gaseous AlMe(OH)2⁺, doublet, cation of: dihydroxo(methyl)aluminium; ωB97X-D3(BJ); ZPE correction: 1.600 eV
gaseous MgH(OEt)⁺, doublet, cation of: ethoxohydridomagnesium; ωB97X-D3(BJ); ZPE correction: 1.931 eV
gaseous TaMe3⁺, doublet, cation of: trimethyltantalum; ωB97X-D3(BJ); ZPE correction: 2.789 eV
gaseous RuOI⁻, quintet, anion of: iodooxoruthenium; ωB97X-D3(BJ); ZPE correction: 0.075 eV
gaseous TaCl4(NC4H8), name: tetrachloro(pyrrolidino)tantalum; ωB97X-D3(BJ); ZPE correction: 3.426 eV
gaseous GaMeEt⁺, singlet, cation of: ethyl(methyl)gallium; ωB97X-D3(BJ); ZPE correction: 2.766 eV
gaseous Zr(O)H2⁻, doublet, anion of: dihydridooxozirconium; ωB97X-D3(BJ); ZPE correction: 0.313 eV
gaseous TeF6, name: tellurium hexafluoride; ωB97X-D3(BJ); ZPE correction: 0.422 eV; lowest harmonic frequency: 196 cm-1; max. harmonic vib. freq.: 756 cm-1
gaseous GeBr2I2⁻, doublet, anion of: dibromodiiodogermane; ωB97X-D3(BJ); ZPE correction: 0.071 eV; lowest harmonic frequency: 26 cm-1; max. harmonic vib. freq.: 272 cm-1
gaseous SeF6, name: selenium hexafluoride; ωB97X-D3(BJ); ZPE correction: 0.482 eV; lowest harmonic frequency: 264 cm-1; max. harmonic vib. freq.: 797 cm-1
gaseous HfOCl⁺, singlet, cation of: chlorooxohafnium; ωB97X-D3(BJ); ZPE correction: 0.104 eV
gaseous VCl, name: vanadium monochloride; ωB97X-D3(BJ); ZPE correction: 0.025 eV; ωe: 403 cm-1
gaseous B(SiH3)3⁻, doublet, anion of: tris(silyl)borane; ωB97X-D3(BJ); ZPE correction: 2.097 eV
gaseous SiOCl⁻, singlet, anion of: chlorooxosilicon; ωB97X-D3(BJ); ZPE correction: 0.107 eV
gaseous [ZnCl2]2, name: zinc dichloride dimer; ωB97X-D3(BJ); ZPE correction: 0.156 eV; lowest harmonic frequency: 26 cm-1; max. harmonic vib. freq.: 450 cm-1
gaseous ZrBr3, name: zirconium tribromide; ωB97X-D3(BJ); ZPE correction: 0.066 eV
gaseous Zr(SiCl3)Cl3⁻, doublet, anion of: trichloro(trichlorosilyl)zirconium; ωB97X-D3(BJ); ZPE correction: 0.238 eV; lowest harmonic frequency: 17 cm-1; max. harmonic vib. freq.: 527 cm-1
gaseous NbOCl3, name: trichlorooxoniobium; ωB97X-D3(BJ); ZPE correction: 0.201 eV; lowest harmonic frequency: 107 cm-1; max. harmonic vib. freq.: 1090 cm-1
gaseous CuCp(NMe3)⁺, doublet, cation of: (cyclopentadienyl)(trimethylamine)copper; ωB97X-D3(BJ); ZPE correction: 5.616 eV
gaseous B(CF3)Cl2⁻, doublet, anion of: dichloro(trifluoromethyl)borane; ωB97X-D3(BJ); ZPE correction: 0.526 eV; lowest harmonic frequency: 53 cm-1; max. harmonic vib. freq.: 1261 cm-1
gaseous SbCl3(OH2)⁻, doublet, in loosely held pieces, anion of: aquatrichloroantimony; ωB97X-D3(BJ); ZPE correction: 0.724 eV; lowest harmonic frequency: 12 cm-1; max. harmonic vib. freq.: 3864 cm-1
gaseous RuEt(CO)⁺, singlet, rearranged, cation of: carbonyl(ethyl)ruthenium; ωB97X-D3(BJ) (remark: a ground state's spin is unsure); ZPE correction: 1.971 eV
gaseous SeMe(iPr)⁺, doublet, cation of: isopropyl(methyl)selenium; ωB97X-D3(BJ); ZPE correction: 3.581 eV
gaseous Ti(CF3)(OMe)3⁺, doublet, cation of: trimethoxo(trifluoromethyl)titanium; ωB97X-D3(BJ); ZPE correction: 3.818 eV